First-principles data

At the HSE06 level, an N vacancy near the interface of SiO2 on Si3N4 (at a depth of 5.0 Å in amorphous Si3N4 from interface 2, 3-fold coordinated by Si) (remark: one site in one model; the glass itself may hold the carrier; not converged with the cell's size; this method missed its lab check) shows a vertical level above valence band of amorphous Si3N4 (charge -1 to -2) of 5.00 eV, a relaxation energy after the vertical transition (charge -1 to -2) of 0.78 eV, a vertical level above valence band of amorphous Si3N4 (charge -2 to -1) of 3.29 eV, a relaxation energy after the vertical transition (charge -2 to -1) of 0.94 eV and a mass-weighted displacement ΔQ between the charge states (-1/-2) of 3.4 amu^½ Å.